| formula | space group | method | remark | net spin moment [μB/atom] |
|---|---|---|---|---|
| Zn3Mo2O9 | P2_1/m | r2SCAN | - | 0.00 |
| Ca3AgAl3Ge2 | P-62m | r²SCAN+rVV10 | - | 0.00 |
| NdFe5Ga7 | Imm2 | r2SCAN | 4f moments left out | 0.92 |
| RbIn | R-3m | r²SCAN+rVV10 | - | 0.00 |
| WPt | P4/mmm | r2SCAN | - | 0.00 |
| Cu2MnTe2 | F-43m | r2SCAN | - | 0.00 |
| Ba16GaAl31O64 | P1 | r2SCAN | - | 0.00 |
| BT2 (BaTi2O5) | Pnma | HSE06 | - | 0.00 |
| Sr4PbAs4 | P-43n | r²SCAN+rVV10 | - | 0.00 |
| BaCu4Ge2 | R-3m | r2SCAN | - | 0.00 |
| Zn16TiSi7O32 | I-4 | r²SCANh | - | 0.00 |
| Mg32SnSi15 | Im-3m | r²SCANh | - | 0.00 |
| Sc4Bi3Se | R-3m | r2SCAN | - | 0.00 |
| YOs2Si2 | I4/mmm | r2SCAN | - | 0.00 |
| SrCaZn | P4/nmm | r2SCAN | - | 0.00 |
| Ca2CrO4 | Pbca | r²SCAN+U | - | 0.00 |
| Ba3GaN3 | P6_3/m | r²SCAN+rVV10 | - | 0.00 |
| Cs2Mn2C12O12·2H2O | P2_1/c | r2SCAN | - | 0.00 |
| Bi3Te2S2 | C2/m | r²SCAN+rVV10 | - | 0.00 |
| Mg2Pd3Au | P21/m | r2SCAN | - | 0.00 |
| PbGa4O7 | Pmn2_1 | r2SCAN | - | 0.00 |
| HfTaN2 | Pbcm | PBEsol | - | 0.00 |
| YSb3O9 | P2_1/m | r2SCAN | - | 0.00 |
| La4Te3S | R-3m | r2SCAN | - | 0.00 |
| Sc5Zn2Sb | I4/mcm | r²SCAN+rVV10 | - | 0.00 |
| ZnIn2SnSb4 | I-4 | r²SCAN+rVV10 | - | 0.00 |
| TiNbSi | Fmmm | r2SCAN | - | 0.00 |
| stannite-type AZTS | - | HSE06+D3 | - | 0.00 |
| Bi2AsS2 | P-1 | rev-vdW-DF2 | - | 0.00 |
| Hf8Sn7O28(CO4) | Fmmm | r²SCANh | - | 0.00 |
| In12Ta(PF6)11F6 | P-3m1 | r2SCAN | - | 0.00 |
| Zn15PtO16 | Cm | r²SCANh | - | 0.00 |